When polar orthorhombic (Pca21) Hf0.5Zr0.5O2 with Sc on 6.25% of the cation sites and H on 3.12% of the anion sites (stress-free, one quasi-random Hf15Zr15Sc2O62H2 cell, uniform polarization reversal through the tetragonal structure) is calculated with r2SCAN+rVV10 (remark: this method missed its lab check; real films switch at far lower fields), the forward intrinsic coercive field (maximum-slope estimate from the switching path) is 13.5 MV/cm and the ideal coercive field from the steepest point of the switching energy profile, backward is 12.9 MV/cm.
We ran r2SCAN+rVV10 on polar orthorhombic (Pca21) ZrO2 with Sc on 6.25% of the cation sites, compensating vacancies on 1.56% of the O sites and uncompensated vacancies on 3.12% of the O sites (stress-free, one quasi-random Zr30Sc2O61 cell, uniform polarization reversal with oxygen crossing the cation planes, through Pbcm) (remark: this method missed its lab check; real films switch at far lower fields) and found that its forward intrinsic coercive field (maximum-slope estimate from the switching path) is 13.3 MV/cm and its ideal coercive field from the steepest point of the switching energy profile, backward is 12.7 MV/cm.
We ran DFT (r2SCAN) on wurtzite AlN co-doped with Ca (25% of cation sites) and Sn (25% of cation sites) (fully relaxed, one Al<sub>24</sub>Ca<sub>12</sub>Sn<sub>12</sub>N<sub>48</sub> SQS, uniform switching through the layered hexagonal (P6_3/mmc) structure) (remark: the same calculation in r2SCAN+rVV10 missed its lab check; real films switch at far lower fields) and found that its forward intrinsic coercive field (maximum-slope estimate from the switching path) is 25.5 MV/cm and its ideal coercive field from the steepest point of the switching energy profile, backward is 22.4 MV/cm.
We ran DFT (LDA) on Ti-substituted Pca2₁ Hf<sub>0.5</sub>Zr<sub>0.5</sub>O<sub>2</sub>, 12.5% of cation sites ((001)-oriented film at -2% epitaxial strain, biaxial, one Hf<sub>14</sub>Zr<sub>14</sub>Ti<sub>4</sub>O<sub>64</sub> special quasirandom structure, uniform switching through the t-phase) (remark: the same calculation in r2SCAN+rVV10 missed its lab check; real films switch at far lower fields) and found that its forward intrinsic coercive field (maximum-slope estimate from the switching path) is 16.0 MV/cm and its ideal coercive field from the steepest point of the switching energy profile, backward is 15.4 MV/cm.
We ran DFT (LDA) on Ti-substituted Pca2₁ Hf<sub>0.75</sub>Zr<sub>0.25</sub>O<sub>2</sub>, 3.12% of cation sites (stress-free, single Hf<sub>23</sub>Zr<sub>8</sub>TiO<sub>64</sub> special quasirandom structure, collective polarization reversal through the nonpolar tetragonal intermediate) (remark: the same calculation in r2SCAN+rVV10 missed its lab check; real films switch at far lower fields) and found that its forward intrinsic coercive field (maximum-slope estimate from the switching path) is 15.9 MV/cm and its ideal coercive field from the steepest point of the switching energy profile, backward is 15.8 MV/cm.
When wurtzite GaN co-doped with Ca (16.7% of cation sites) and Si (16.7% of cation sites) ((0001) thin film, in-plane biaxial strain +2%, one Ga<sub>32</sub>Ca<sub>8</sub>Si<sub>8</sub>N<sub>48</sub> quasirandom supercell, homogeneous ferroelectric switching along the path through the planar h-BN-like configuration) is calculated with DFT (LDA) (remark: the same calculation in r2SCAN+rVV10 missed its lab check; real films switch at far lower fields), the forward intrinsic coercive field (maximum-slope estimate from the switching path) is 34.9 MV/cm and the ideal coercive field from the steepest point of the switching energy profile, backward is 35.9 MV/cm.
We ran DFT-PBEsol on Sc/V co-substituted Pca2₁ HfO<sub>2</sub> (Sc on 6.25% of cation sites, V on 6.25% of cation sites) (zero stress, one Hf<sub>28</sub>Sc<sub>2</sub>V<sub>2</sub>O<sub>64</sub> SQS supercell, coherent switching, oxygen moving across the cation planes, Pbcm pathway) (remark: the same calculation in r2SCAN+rVV10 missed its lab check; real films switch at far lower fields) and found that its forward intrinsic coercive field (maximum-slope estimate from the switching path) is 14.8 MV/cm and its ideal coercive field from the steepest point of the switching energy profile, backward is 12.1 MV/cm.
When polar orthorhombic (Pca21) Hf0.5Zr0.5O2 with Sc on 12.5% of the cation sites and Mo on 6.25% of the cation sites (stress-free, one quasi-random Hf13Zr13Sc4Mo2O64 cell, uniform polarization reversal through the tetragonal structure) is calculated with DFT-PBEsol (remark: the same calculation in r2SCAN+rVV10 missed its lab check; real films switch at far lower fields), the forward intrinsic coercive field (maximum-slope estimate from the switching path) is 10.8 MV/cm and the ideal coercive field from the steepest point of the switching energy profile, backward is 8.6 MV/cm.
When HfO<sub>2</sub>:Y (Pca2₁, 6.25% cation-site substitution, 1.56% of O sites vacant for charge balance) (film orientation (111), biaxial strain -2%, one Hf<sub>30</sub>Y<sub>2</sub>O<sub>63</sub> SQS, switching path: uniform, polar ↔ spacer layer swap) is calculated with r2SCAN+rVV10 (remark: this method missed its lab check; real films switch at far lower fields), the forward intrinsic coercive field (maximum-slope estimate from the switching path) is 12.0 MV/cm and the ideal coercive field from the steepest point of the switching energy profile, backward is 10.6 MV/cm.
We ran DFT (r2SCAN) on Y/W co-substituted Pca2₁ Hf<sub>0.5</sub>Zr<sub>0.5</sub>O<sub>2</sub> (Y on 6.25% of cation sites, W on 3.12% of cation sites) (zero stress, one Zr<sub>15</sub>Hf<sub>14</sub>Y<sub>2</sub>WO<sub>64</sub> SQS supercell, coherent switching, oxygen moving across the cation planes, Pbcm pathway) (remark: the same calculation in r2SCAN+rVV10 missed its lab check; real films switch at far lower fields) and found that its forward intrinsic coercive field (maximum-slope estimate from the switching path) is 16.9 MV/cm and its ideal coercive field from the steepest point of the switching energy profile, backward is 16.7 MV/cm.
We ran DFT (r2SCAN) on Sr/Nb co-substituted Pca2₁ ZrO<sub>2</sub> (Sr on 6.25% of cation sites, Nb on 12.5% of cation sites) (stress-free, single Zr<sub>26</sub>Nb<sub>4</sub>Sr<sub>2</sub>O<sub>64</sub> special quasirandom structure, collective polarization reversal through the nonpolar tetragonal intermediate) (remark: the same calculation in r2SCAN+rVV10 missed its lab check; the tetragonal structure is distorted; real films switch at far lower fields) and found that its forward intrinsic coercive field (maximum-slope estimate from the switching path) is 6.9 MV/cm and its ideal coercive field from the steepest point of the switching energy profile, backward is 15.4 MV/cm.
We ran DFT-PBEsol on wurtzite AlN co-doped with Zn (16.7% of cation sites) and Hf (16.7% of cation sites) ((0001) thin film, in-plane biaxial strain +1%, one Al<sub>32</sub>Zn<sub>8</sub>Hf<sub>8</sub>N<sub>48</sub> quasirandom supercell, homogeneous ferroelectric switching along the path through the planar h-BN-like configuration) (remark: the same calculation in r2SCAN+rVV10 missed its lab check; real films switch at far lower fields) and found that its forward intrinsic coercive field (maximum-slope estimate from the switching path) is 20.9 MV/cm and its ideal coercive field from the steepest point of the switching energy profile, backward is 20.7 MV/cm.